Calculations on Fe$_{4}$Pt$_{4}$Pd$_{2}$MnNi$_{5}$ (P2/m, no. 10) with GGA-PBEsol yield a net magnetization of 1.34 μ_B/atom. Calculations on a substitutional boron impurity at the silicon site (BSi) (site 2 of 3) in TiSi$_{3}$O$_{8}$ (P3, no. 143) (1 out of 9) with LDA yield a net magnetic moment of the simulation cell (spin only) of 1 μB and a largest on-site spin moment of 0.188 μB. With r²SCAN, we obtain for a substitutional selenium impurity at the tellurium site (SeTe) (site 3 of 6) in magnesium mercury telluride (MgHg$_{2}$Te$_{3}$) (P3m1, no. 156) (1 out of 18) a computed HOMO-LUMO energy gap ΔE$_{HL}$ of 0.039 eV. Calculations on a 2D sheet of KSnFI$_{2}$ (P2$_{1}$/m, no. 11) (1-layer-thick film) with HISS yield a computed minimum direct energy gap of 3.801 eV and a hole effective mass (harmonic mean over directions) of 0.645 m₀.